decomposition of surface-bound SiH₂OH to surface-bound SiHOH and hydrogen adatom on Mo(111); harmonic transition-state theory on r2SCAN+rVV10//rev-vdW-DF2 (remark: the same calculation in rev-vdW-DF2 missed its lab check on barriers); log10(k_f/s⁻¹) at 200 °C: 11.0; log10(k_f/s⁻¹) at 300 °C: 11.4; log10(k_f/s⁻¹) at 400 °C: 11.6; log10 of the backward rate constant in site⁻¹ s⁻¹ at 300 °C and unit coverages: 9.1